Formula & Space group & System & Functional & Remark & Result \\
\hline
cubic intermetallic Cr$_{3}$Ni & Pm-3n & biaxially strained by +1% in the (001) plane & DFT-LDA & - & calculated band gap 0.0 eV \\
chromium selenide CrSe$_{2}$ & - & nanosheet & DFT (PBEsol) & not the ground state & electron work function 5.4 eV \\
alpha-quartz GeO$_{2}$ & - & uniaxially strained by -1% along [0001] & r2SCAN meta-GGA & doubtful & hole effective mass m$_{h}$* harmonically averaged over directions 4.586 m0 \\
trigonal intermetallic MnFe$_{2}$Co$_{4}$Pd$_{2}$ & P3m1 & - & PET-OMat-S (machine-learned potential) & - & formation energy per atom 0.1 eV per atom \\
BeAg2SnS4 & I-42m, #121 & - & DFT (PBEsol) & doubtful: the gap is so narrow that the bands may be inverted & hole effective mass m$_{h}$* harmonically averaged over directions 0.183 m0 \\
orthorhombic intermetallic CrIr$_{3}$Ru$_{2}$ & Amm2 & uniaxially strained by -0.5% along [010] & r2SCAN meta-GGA & - & cell volume per atom 14 A^3/atom \\
trigonal GeSi$_{5}$ & P-3m1 & uniaxially strained by +2% along [0001] & r2SCAN meta-GGA & - & m$_{e}$* 0.27 m0 \\
tetragonal B$_{5}$PAs$_{2}$Sb$_{2}$ & I-4m2 & - & HSE06 hybrid DFT & - & calculated E$_{g}$^dir 1.193 eV \\
tetragonal intermetallic Pt$_{4}$Ni$_{5}$ & I4/mmm & biaxially strained by -0.8% in the (001) plane & MEAM (force field) & - & cell volume per atom 13 A^3/atom \\
cubic calcium zinc oxide Ca$_{3}$ZnO & Pm-3m & under biaxial strain of +2% in the (110) plane, other dimensions fixed & MACE-MPA-0 (machine-learned potential) & - & energy relative to the unstrained structure 6.203 meV/atom; mean in-plane stress σ$_{∥}$ (positive = tensile) 2.094 GPa \\
monoclinic Mg$_{5}$S$_{3}$Se$_{2}$ & Cm & - & SevenNet-0 (machine-learned potential) & - & cell volume per atom 25 A^3/atom \\
Cs4CdIn2Cl12 & R-3m & - & DFT (PBEsol) & doubtful & hole effective mass m$_{h}$* harmonically averaged over directions 1.616 m0 \\
Al5GaInP7 & R3m, #160 & (0001) in-plane biaxial strain of -1% & r2SCAN meta-GGA & - & m$_{e}$* 0.33 m0 \\
monoclinic intermetallic CoCu$_{5}$ & P2/m & - & DFT (PBEsol) & - & crystallographic density D$_{x}$ 9.359 g/cm³; average nearest-neighbor distance 2.472 Å; lattice constant a 4.377 Å; unit-cell edge length b 2.472 Å; c-axis length 6.177 Å; lattice angle β of the conventional cell 90.33 ° \\
triclinic Ag$_{2}$Al$_{2}$S$_{2}$TeSe & P1 & P1 atomic arrangement with 58% mixed pairs & HSE06 hybrid DFT & - & formation energy per atom -0.7 eV per atom \\
rhombohedral Be$_{2}$Zn$_{3}$S$_{4}$Te & R3m & - & r2SCAN meta-GGA & - & m$_{e}$* 0.24 m0 \\
trigonal cesium mercury indium fluoride CsHgInF$_{6}$ & P312 & - & OFR2 & - & calculated E$_{g}$^dir 3.124 eV \\
Ag7Al & Fm-3m & - & r2SCAN meta-GGA & - & density of states N(E) averaged over approximately E$_{F}$ ± 0.2 eV 0.189 states/eV per atom \\
monoclinic intermetallic Mn$_{2}$Au$_{4}$Ni$_{3}$ & C2/m & - & HSE06 hybrid DFT & - & calculated band gap 0.0 eV \\
orthorhombic Y$_{8}$C$_{2}$BiP$_{3}$ & Amm2 & - & r2SCAN meta-GGA & - & cell volume per atom 23 A^3/atom \\
Sc2AsSb & R-3m & - & TM & - & formation energy per atom -1.2 eV per atom \\
monoclinic scandium silicide Sc$_{5}$Si$_{4}$ & C2/m & - & r2SCAN meta-GGA & - & mean distance d$_{avg}$ of the 12 nearest atoms from the Si site 3.041 Å \\
orthorhombic intermetallic Nb$_{4}$RhCu & Cmmm & - & DFT (PBEsol) & doubtful: two programs disagree under PBEsol & refractive index at 589 nm 3.432 \\
trigonal titanium cobalt palladium silicide Ti$_{2}$CoPd$_{2}$Si$_{4}$ & P-3m1 & uniaxially strained by +0.8% along [11-20] & PBEsol+DMFT & - & calculated band gap 0.0 eV \\